formula & system & theory & remark & result \\
\hline
a-MoO$_{3}$ vs. a-SiO$_{2}$ substrate pair (the former modeling Mo native oxide with 4.1 OH/nm², the latter with 4.1 OH/nm²) & initial uptake of HfCl4 after the inhibitor trimethoxy(propyl)silane (100 Pa; a layer with a one-molecule gap in each cell wherever it stays), precursor partial pressure 10 Pa & transition-state theory on r²SCAN+rVV10 (no better than guessing on published processes) & this method missed its lab check on sticking probabilities; first steps on ideal surfaces, not a film's selectivity; one patch of a glass that a learned potential made; the slab has a lower form; this approach missed its lab check on selectivity; uptake on oxidised Mo is rough & orders of magnitude in uptake-rate ratio, oxidized Mo over SiO$_{2}$, at 150 °C 0.0; orders of magnitude in uptake-rate ratio, oxidized Mo over SiO$_{2}$, at 250 °C -0.1; orders of magnitude in uptake-rate ratio, oxidized Mo over SiO$_{2}$, at 350 °C -0.2 \\
amorphous TiO$_{2}$ film surface with an areal OH density of 4.1/nm² & tetrakis(dimethylamido)molybdenum adsorbed, 1.46 nm² periodic slab model & r²SCAN+rVV10 & an electron probably moves on adsorption; one patch of a glass that a learned potential made & closest approach of the molecule's N to any surface Ti atom 2.18 Å; closest approach of the molecule's Mo to any surface O atom 2.15 Å; maximum relative elongation of the molecule's Mo–N bonds on adsorption 14 %; net QTAIM (Bader) charge of the adsorbed species 0.88 e \\
Rh_Ta substitutional defect in amorphous Ta$_{2}$N & averaged over sites & r2SCAN & not checked against measurements; a learned potential made the glass & E$_{sub}$ (vs. bulk Rh and bulk Ta) 0.83 eV \\
clean Si(001)-(2×1) surface with a nearby Ga atom in the nearest equivalent top site without a bond to the reaction site & reaction AsH3(g) → AsH2* + H* (dissociative adsorption) at the two atoms of one dimer (bare Si and bare Si), 2.36 nm² simulation cell & r²SCAN+rVV10 & - & TS distance between the As and Si atoms that become bonded 2.41 Å; TS distance between the H and Si atoms that become bonded 2.18 Å; transition-state interatomic distance of the As–H bond broken in the reaction 1.62 Å; lower bound on the imaginary mode frequency at the first-order saddle point 829 1/cm \\
AlH(CH$_{3}$)$_{2}$(a) → Al(CH$_{3}$)$_{2}$(a) + H(a) on CoAl(110)-Al/Co & - & harmonic transition-state theory on RPBE//rev-vdW-DF2 & it probably has a faster way to split & log10(k$_{f}$/s⁻¹) at 200 °C 13.0; log10(k$_{f}$/s⁻¹) at 300 °C 13.1; log10(k$_{f}$/s⁻¹) at 400 °C 13.1; log10 of the site-normalized backward rate constant in s⁻¹ at unit coverages, 300 °C 12.3; log₁₀ of the surface reaction probability per collision from the gas phase at 300 °C 0.0 \\
protolytic elimination of HF from MoO$_{2}$F$_{2}$ + HI to form MoO$_{2}$FI in the gas phase & - & r²SCAN-D4//ωB97X-D3(BJ) & the same calculation in ωB97M-V missed its lab check on transition metals' reaction enthalpies & enthalpy change from reactants to products at 298 K 6.4 kJ/mol \\
interstitial H near the a-HfO$_{2}$/a-InGaZn$_{4}$O$_{7}$ interface & 1.1 Å from interface 1 in a-InGaZn$_{4}$O$_{7}$, bonded to 1 O for q = +1 and to 1 Hf + 1 Zn for q = -1 & HSE06 & one site in one model & net spin magnetic moment in charge state -1 0.00 μ_B; H–Zn bond length, the shortest bond of the H atom, in charge state -1 1.642 Å; atomic charge of H in the intrinsic atomic orbital basis, charge state -1 -0.45 e \\
amorphous Si$_{3}$N$_{4}$ functionalized with NH$_{2}$ (4.3/nm²) and NH (4.3/nm²) & etch step (*N)2(*NH)Si(NH2) + HF(g) → (*N)2(*NH)SiF + NH3(g) (HF replacing NH2, with a neighbouring group of the surface as the proton's relay), at the Si atom initially coordinated to four N atoms at 1.71, 1.71, 1.81 and 1.85 Å, breaking the 1.71 Å bond, 1.16 nm² supercell & r²SCAN+rVV10 & not checked against measurements; one patch of a glass that a learned potential made; one site of one small amorphous model; the surface is metastable, as it has a lower form & pre-reaction adsorption energy (negative = favorable) -0.64 eV \\